Simulation summary

crystal & space group & case & method & remark & result \\
\hline
monoclinic hafnium oxide & - & rhodium at the hafnium position, charge 0, spin 1/2, about C1 symmetry, nucleus: Hf with 7 O at 2.04 to 2.25 Å, 3.85 Å from the atom with the most spin & HSE06 & hardly checked against measurements for such a metal; the isotropic part lacks core polarization & principal component of A(¹⁷⁷Hf) with the smallest absolute value 3.92 MHz; intermediate-magnitude principal value of the ¹⁷⁷Hf hyperfine tensor 4.24 MHz; ¹⁷⁷Hf HFC principal value Aii (greatest in magnitude) 7.44 MHz \\
a bilayer of PtSSe (Se-Pt-S from the bottom) on SnS2 in AbC BcA stacking & - & sites lettered from the bottom, anions in capitals, strained to a common lattice & optB86b-vdW & not checked against measurements; sensitive to the choice of valence shells & total energy relative to the AbC AbC-stacked bilayer -3.88 meV per unit cell; vertical distance between the nearest atomic planes of adjacent layers 2.962 Å \\
monoclinic zirconia & P2_1/c & pair made of silicon at the zirconium position and germanium at the zirconium position, charge +1, spin 1/2, about C1 symmetry, nucleus: Zr with 7 O at 2.04 to 2.29 Å, 2.19 Å from the atom with the most spin & r²SCAN on HSE06 geometries & the isotropic part lacks core polarization; in a test radical the isotropic part was over 25% off the all-electron value & axial hyperfine parameter b of ⁹¹Zr (defined by A∥ = a + 2b) -1.01 MHz \\
Hf on W's site beside O on Se's site in free-standing monolayer 2H-WSe2 & - & - & r²SCAN+rVV10 & a lower bound, as the guest's own compounds aren't counted; not checked against measurements & E_form (neutral, W-rich, Hf ref. hcp Hf, O ref. O2 gas) -4.07 eV; E_form (neutral, Se-rich, Hf ref. hcp Hf, O ref. O2 gas) -4.88 eV \\
low-cristobalite SiO2(101) (single-silanol coverage: 4.9 nm⁻²) & - & band of the bend of OH bonded to Si (mixed with the Si-O stretch of OH bonded to Si; motion of the slab's own bonds; the 3rd highest in wavenumber of 3 such; one mode per cell) at the reacting site after the step Ta-O-H* + HfCl4 → Ta-O-HfCl3* + HCl (earlier: TaCl5 binds at O-H and loses Cl as HCl, then H2O replaces the grafted group's Cl with OH, releasing HCl (four times)), simulation cell of 1.6 nm² & rev-vdW-DF2 & not checked against measurements; the product may have lower forms & integrated IR absorption intensity per cell, polarised along the surface normal 34 km/mol \\
HCOOH* → CHOH* + O* on acac-precovered Rh(211) (1.7 acac/nm²) & - & 1.78 nm² cell, acac: acetylacetonate & RPBE//rev-vdW-DF2 & the clean surface's cell may differ in width & ΔΔE_TS (covered − clean, each vs. gas phase) 0.13 eV \\
pristine molybdenum (110) substrate & - & Cl atom (bonded to 3 Mo of the surface; one of 2 alike) of reacted AlMeCl2 (split into CH3Al (on Mo) and 2 × Cl (on Mo)), adsorption density 0.89 nm⁻² & r²SCAN ΔSCF on r²SCAN+rVV10 geometries & not checked against measurements; other products may be lower & core-level Cl 2p3/2 binding-energy shift (relative to Cl bonded to Al in gaseous AlMeCl2, after adding the adsorbate-free surface's work function) -1.80 eV; initial-state part of the Cl 2p3/2 shift (relative to Cl bonded to Al in gaseous AlMeCl2, after adding the adsorbate-free surface's work function) 1.56 eV; final-state (screening) part of the Cl 2p3/2 shift (relative to Cl bonded to Al in gaseous AlMeCl2, after adding the adsorbate-free surface's work function) -3.36 eV \\
pristine ruthenium (0001) substrate & - & N atom (bonded to C and W, and to 2 Ru of the surface) of intact adsorbed W(NtBu)2(NMe2)2, adsorption density 0.63 nm⁻² & r²SCAN ΔSCF on r²SCAN+rVV10 geometries & not checked against measurements; partly dissociated, with a bond stretched by over 18%; at best metastable, as a reacted form is lower & core-level N 1s binding-energy shift (relative to N bonded to C and W in gaseous W(NtBu)2(NMe2)2, after adding the adsorbate-free surface's work function) 0.05 eV; initial-state part of the N 1s shift (relative to N bonded to C and W in gaseous W(NtBu)2(NMe2)2, after adding the adsorbate-free surface's work function) 2.47 eV; final-state (screening) part of the N 1s shift (relative to N bonded to C and W in gaseous W(NtBu)2(NMe2)2, after adding the adsorbate-free surface's work function) -2.42 eV \\
S/Ge(100), coverage 12.5 S nm⁻², adsorbed on the clean p(2×2) buckled-dimer reconstruction & - & removal of one surface atom as GeS(g), cell area 1.28 nm² & HSE06//r²SCAN+rVV10 & not checked against measurements; a rebuilt layer, which a real surface needn't reach; an upper bound & lowest removal energy found among the sites, with any ligands supplied by the surface 2.41 eV \\
the reactant complex of the gas-phase ligand exchange BCl(CH3)2 + Al(CH3)3 → B(CH3)3 + Al(CH3)2Cl & - & singlet & ωB97X-D3(BJ) & - & distance between the Al and Cl atoms that become bonded in the reaction 2.60 Å; Mayer bond order of the Al–Cl bond formed in the reaction 0.28 \\
a-InGaO (In:Ga = 1:5) & - & O atom (bonded to 2 In and 1 Ga; 3.19 Å from the defect) at interstitial H (charge -1; as a hydroxyl; nearest metals Ga at 2.6 Å, Ga at 2.6 Å, Ga at 2.7 Å, Ga at 2.8 Å and Ga at 3.0 Å) & r²SCAN & such values missed their lab check; a learned potential made the glass; metals trap two of the electrons, and in HSE06 such forms are almost never as stable as charge +1; includes a lasting rearrangement of the glass & nuclear quadrupole coupling constant C_Q of ¹⁷O 5.69 MHz; ηQ 0.26 \\
a-InZnO (In:Zn = 1:5) & - & In atom (neighbours O at 2.11, 2.12, 2.12, 2.22 and 2.25 Å; nearest metal Zn at 3.07 Å; 3.85 Å from the defect) at an O vacancy holding one H (charge 0; as H on metal; the missing O was bonded to 1 In and 3 Zn; nearest metals Zn at 1.7 Å, Zn at 2.0 Å, Zn at 2.2 Å, In at 2.7 Å and Zn at 3.2 Å) & r²SCAN & not checked against measurements; a learned potential made the glass; this method's Ga and In couplings were 30 to 70% too small in two measured radicals; the isotropic part lacks core polarization & isotropic hyperfine constant A_iso of ¹¹⁵In 60.1 MHz; principal value of A(¹¹⁵In) with the smallest magnitude 56.5 MHz; ¹¹⁵In hyperfine coupling tensor principal component (intermediate in magnitude) 56.7 MHz; principal ¹¹⁵In hyperfine coupling constant of greatest magnitude 67.1 MHz \\
p(2×2) buckled-dimer reconstruction of clean Si(100) & - & gain peak (mostly the symmetric C-H stretch of CH3 bonded to Si) in the infrared difference spectrum (after less before, reacting groups only, field normal to the surface, 20 cm-1 line width) of the step SiMe3Cl → SiMe3* + Cl*, simulation cell of 1.2 nm² & r²SCAN+rVV10 & not checked against measurements; the product may have lower forms & gain in integrated IR intensity per cell, taken as that of one line of matching height 2.1 km/mol \\
NbAl3 (niobium trialuminide) & I4/mmm & lanthanum diffusing by the vacancy mechanism, on the Al sublattice, in a pair with one Al vacancy & r²SCAN & - & μ(La) at the transition state 0 Bohr magnetons; saddle-point relaxation volume 15.9 Å³; minimum La-Nb distance at the transition state 2.69 Å; minimum La-Al distance at the transition state 2.82 Å \\
3C-silicon carbide & - & iron at the silicon position, defect charge +2, spin moment 2 μB, concentration 1·10²⁰ cm⁻³, neglecting scattering by free electrons and holes & HSE06 (partly with r²SCAN force constants) + T-matrix and Boltzmann transport & the same calculation in r2SCAN missed its lab check on dopants that give free carriers; the defect's scattering is probably a little low; leaves out scattering by the defect's spin or reorientation; may not be converged in the phonon mesh; from a small supercell, whose images affect the defect strongly & decrease in the lattice contribution to the thermal conductivity at 300 K 53 %; 300 K thermal resistivity rise due to defects 2.1 m K/kW \\
zircon (ZrSiO4) & - & sodium at the zirconium position & DD-RSH-CAM & a charge may not be stable & triple donor level (3+/2+) above Ev 1.24 eV; triple donor level (3+/2+) below Ec 6.75 eV; double donor level (2+/+) above Ev 1.26 eV; double donor level (2+/+) below Ec 6.74 eV \\
gaseous GeMe3(NHMe) & - & name: trimethyl(methylamino)germane & CCSD(T)//ωB97X-D3(BJ) & not checked against measurements & vertical ionization energy 8.43 eV; adiabatic ionisation energy 7.80 eV \\
4H-SiC(1-100) with an overlayer of SiO2 & - & Si dangling bond (backed by three C) (charge +1; 0.6 Å into the 4H-SiC from the interface; nearest its centre are Si at 0.0 Å, O at 1.8 Å and C at 1.8 Å) in a stack & PBEsol on HSE06 geometries & atoms' shifts narrowly missed their lab check; one small model of the interface & initial-state ΔBE(Si 2p) due to the defect (avg. of 3 atoms, lower ΔBE of 2 site types 3.1 Å from defect center) 0.52 eV; defect-induced initial-state Si 2p binding-energy shift averaged over 2 atoms 3.1 Å from the defect center (higher-valued of 2 site types at that distance) 0.57 eV; defect-induced initial-state Si 2p CLS of a single atom at 3.2 Å from the centre of the defect 1.22 eV; defect-induced initial-state C 1s CLS of a single atom at 3.3 Å from the centre of the defect 0.51 eV; mean initial-state C 1s core-level shift (CLS) in binding energy due to the defect for 2 atoms at 3.4 Å from its centre 0.44 eV \\
β-Si3N4(0001) with 6.0 NH2 and 6.0 NH per nm² & - & etch step (*N)2(*NH)Hf(NH2) + HF(g) + H2O(g) → (*N)2(*NH)HfF + H2O(g) + NH3(g) (HF replacing NH2, with H2O as the proton's relay; Hf in place of the reacting Si atom; the site also has a dative bond to *NH), 1.50 nm² cell & HSE06-D3(BJ)//r²SCAN+rVV10 & not checked against measurements; a proton is already shared or passed in the adsorbed state & E_coads (both molecules before reaction, negative when bound) -1.61 eV \\
near-interfacial Cu_i defect in the SiO2-on-Si(001) structure (model #2) & - & 2.7 Å into the Si from interface 1, bonded to 1 O + 6 Si at charge +1, bonded to 1 O + 1 Si at charge -1, Fermi level at the VBM of Si, against fcc Cu & HISS & one site in one model; includes a wider rearrangement of the stack; its depth differs with its charge; a hybrid's energy for a metal is a doubtful reference; not checked against measurements & E^f (q = -1) 2.88 eV \\
H_i point defect near the interface of a-HfO2 on a-In2O3 & - & d = 2.3 Å from interface 1 into a-In2O3, bonding: 1 O (q = +1), 2 In (q = -1) & HSE06 & one site in one model; its depth differs with its charge & spin-only total magnetic moment of the supercell, charge state -1 0.00 Bohr magnetons; minimum bond length at the H atom (H–In bond), charge state -1 1.936 Å; atomic charge of H in the intrinsic atomic orbital basis, charge state -1 -0.21 e \\
diffusion of the pair of substitutional P and a vacancy on Si sites along the (114)[1-10] symmetric tilt grain boundary in C11b MoSi2 & - & - & r²SCAN & not checked against measurements & segregation energy of the defect from the MoSi2 lattice interior (negative = trapped at the boundary) -1.99 eV \\
Nb3Al & Pm-3n & antisite disorder, long-range order parameter 0.00, where 1 is ordered and 0 random, atoms at rest, averaged over directions & PBEsol + Kubo-Greenwood & not checked against measurements & residual (zero-temperature) resistivity 110 micro-ohm cm \\
a-InGaZnO4 with 6.9 surface OH sites per nm² & - & band of the O-H stretch of OH bonded to Ga (one mode per cell) at the reacting site before the step O-H* + SiMe3(NMe2) → O-SiMe3* + HNMe2, simulation cell of 1.2 nm² & PBEsol & not checked against measurements; one small patch, and a learned potential made the glass; rough, from few k-points & integrated IR absorption intensity per cell, summed over both in-plane polarisations 13 km/mol \\